{"compound": "La2GaGe", "space_group": "Amm2", "method": "r2SCAN", "net moment [μB per atom]": 0.3}
{"compound": "BiSc2MoO8", "space_group": "Cmmm", "method": "r2SCAN", "field gradient Vzz (Bi) [×10²¹ V/m²]": -36.7, "field gradient's asymmetry (Bi)": 0.52, "quadrupole coupling size (Bi) [MHz]": 374, "highest NQR line (Bi) [MHz]": 61.0, "field gradient Vzz (Sc) [×10²¹ V/m²]": -2.89, "field gradient's asymmetry (Sc)": 0.16}
{"compound": "Y3Pt8Cu", "space_group": "R3m", "method": "r2SCAN", "colour CIELAB (L*)": 81, "colour CIELAB (a*)": -3, "colour CIELAB (b*)": -1, "colour CIELAB (C*)": 3}
{"compound": "MgCdCl4", "space_group": "C2/m", "method": "r²SCAN + SOC", "valence spin splitting [meV]": 0.00, "valence spin splitting coefficient α [eV Å]": 0.00, "conduction spin splitting [meV]": 0.00, "conduction spin splitting coefficient α [eV Å]": 0.00}
{"compound": "PaPuGa6", "space_group": "P-6m2", "method": "r2SCAN", "states at the Fermi level [per eV per atom]": 0.56}
{"compound": "Y4MgRu3", "space_group": "P4/mmm", "method": "r2SCAN", "states at the Fermi level [per eV per atom]": 0.52}
{"compound": "Pd6PtAg2", "space_group": "C2/m", "method": "r2SCAN", "states at Fermi level with spin-orbit coupling [per eV per atom]": 1.23}
{"compound": "Sc4Pd5Al", "space_group": "P4/mmm", "method": "r2SCAN", "field gradient Vzz (Al) [×10²¹ V/m²]": -0.62, "field gradient's asymmetry (Al)": 0.00, "quadrupole coupling size (Al) [MHz]": 2.20, "highest NQR line (Al) [MHz]": 0.661}